DFT results

Task: estimate the hybrid DFT (HSE06) result for orthorhombic MnNF (space group No. 31) (at 2 GPa).
Answer: net magnetic moment μ 0.00 Bohr magnetons per atom

Task: estimate the TASK result for tetragonal AlMnSi (space group No. 129).
Answer: net magnetic moment μ 0.77 Bohr magnetons per atom

Q: What does hybrid DFT (HSE06) give for monoclinic CrZr₂HfC₄ (space group No. 12) (with the lattice vectors of HfTi₂CrC₄)?
A: The net magnetic moment μ is 0.23 Bohr magnetons per atom.

Task: estimate the DFT (r2SCAN) result for CrAu2 (space group Pnma) (at 3 GPa).
Answer: net magnetic moment μ 0.00 Bohr magnetons per atom

Task: estimate the PBEsol+SOC result for orthorhombic Ni₂PdPtCo₄ (space group No. 65) (at 10 GPa).
Answer: net magnetic moment μ 1.10 Bohr magnetons per atom

Task: estimate the PBEsol+SOC result for CdSr2MnO5 (space group Immm) (remark: not the ground state).
Answer: net magnetic moment μ 0.33 Bohr magnetons per atom

Task: estimate the r2SCAN+D3(BJ) result for trigonal VW₃S₇Te (space group No. 156) (spin-polarized, FM).
Answer: net magnetic moment μ 0.08 Bohr magnetons per atom

Q: What does PBE0 give for triclinic MnCuO₂ (space group No. 2)?
A: The net magnetic moment μ is 0.00 Bohr magnetons per atom.

Task: estimate the DFT (PBEsol) result for monoclinic NiNa₄O₄ (space group No. 12).
Answer: net magnetic moment μ 0.22 Bohr magnetons per atom

Task: estimate the r2SCAN+rVV10 result for monoclinic molybdenum tetrabromide (space group No. 12) (+1.6% [001] uniaxial strain).
Answer: net magnetic moment μ 0.20 Bohr magnetons per atom

Q: What does DFT (r2SCAN) give for Fe4O5 (space group I4/m)?
A: The net magnetic moment μ is 2.00 Bohr magnetons per atom.

Task: estimate the DFT-LDA result for monoclinic Ni₄Au₃ (space group No. 12) (with the lattice vectors of Rh₃Ni₄).
Answer: net magnetic moment μ 0.15 Bohr magnetons per atom

Task: estimate the DFT-LDA result for tetragonal SnInCo (space group No. 99) (at 4 GPa).
Answer: net magnetic moment μ 0.15 Bohr magnetons per atom

Q: What does DFT (PBEsol) give for orthorhombic Zn₃Co₂Mn (space group No. 65) ((001) biaxial strain, ε = +0.5%)?
A: The net magnetic moment μ is 0.88 Bohr magnetons per atom.

Task: estimate the LDA (VWN) result for bcc Fe (space group Im-3m).
Answer: net magnetic moment μ 2.06 Bohr magnetons per atom
Measurements on Fe (Im-3m) find a saturation moment per atom of 2.219 μB (bcc).

Task: estimate the hybrid DFT (HSE06) result for MnPt3Ni12 (space group P4/mmm).
Answer: net magnetic moment μ 0.98 Bohr magnetons per atom

Task: estimate the DFT (r2SCAN) result for MoMnCu6 (space group P-6m2) (remark: not the ground state).
Answer: net magnetic moment μ 0.54 Bohr magnetons per atom

Task: estimate the AM05 result for cubic PbCoNi₂ (space group No. 216).
Answer: net magnetic moment μ 0.23 Bohr magnetons per atom

Task: estimate the DFT-LDA result for Cs3RbRhO4 (space group Cm).
Answer: net magnetic moment μ 0.33 Bohr magnetons per atom

Q: What does r2SCAN+D3(BJ) give for triclinic C₁₄H₁₀Cl₄FeO₂S₇ (space group No. 2)?
A: The net magnetic moment μ is 0.13 Bohr magnetons per atom.

Q: What does DFT (r2SCAN) give for trigonal TaMoTiO₆ (space group No. 163) (+1.5% [11-20] uniaxial strain)?
A: The net magnetic moment μ is 0.33 Bohr magnetons per atom.

Task: estimate the rVV10 result for orthorhombic MnCrO₂F₂ (space group No. 65).
Answer: net magnetic moment μ 1.17 Bohr magnetons per atom

Task: estimate the WC result for tetragonal GaIr₂Fe₄Ge (space group No. 115).
Answer: net magnetic moment μ 1.23 Bohr magnetons per atom

Q: What does MGGAC give for Mg2RuFeO6 (space group R3) (R3 order with 54% unlike pairs) (remark: doubtful)?
A: The net magnetic moment μ is 0.80 Bohr magnetons per atom.

Task: estimate the DFT (PBEsol) result for orthorhombic Co₃Ir₃WTa (space group No. 38).
Answer: net magnetic moment μ 0.05 Bohr magnetons per atom

Task: estimate the hybrid DFT (HSE06) result for tetragonal Al₂PtRu₂IrMn₂ (space group No. 115).
Answer: net magnetic moment μ 0.96 Bohr magnetons per atom

Q: What does PBEsol+SOC give for tetragonal Mn₃Ba₂Sb₂O₂ (space group No. 139)?
A: The net magnetic moment μ is 0.91 Bohr magnetons per atom.

Task: estimate the DFT (r2SCAN) result for Co3Cu3Al2 (space group Amm2) (+1.5% biaxial strain in the (001) plane).
Answer: net magnetic moment μ 0.55 Bohr magnetons per atom

Q: What does DFT (PBEsol) give for orthorhombic CoVTa₅Sb (space group No. 25)?
A: The net magnetic moment μ is 0.18 Bohr magnetons per atom.

Task: estimate the DFT (PBEsol) result for rhombohedral Co₅Ir₂ (space group No. 166) ((0001) biaxial strain, ε = +0.75%).
Answer: net magnetic moment μ 1.24 Bohr magnetons per atom

Q: What does DFT (PBEsol) give for Mn4S3Se (space group P3m1)?
A: The net magnetic moment μ is 2.45 Bohr magnetons per atom.

Task: estimate the hybrid DFT (HSE06) result for RaIrPtO6 (space group P-31c) (remark: doubtful: the run may have ended in a false, metastable or unconverged electronic or spin state).
Answer: net magnetic moment μ 0.11 Bohr magnetons per atom